* low-density non-crystalline InGaZnO4 (mass density 4.75 g/cm³), In atom (bonded to 6 O; 3.84 Å from the defect) at an O vacancy (charge 0; the missing O was bonded to 2 Ga and 1 Zn; nearest metals Zn at 1.3 Å, Ga at 1.6 Å, Ga at 1.7 Å, Ga at 3.5 Å and In at 3.8 Å): HSE06 on r2SCAN geometries (remark: such values missed their lab check, which had only other elements; a learned potential made the glass; the sign means little, as η is near 1) C_Q(¹¹⁵In) 247 MHz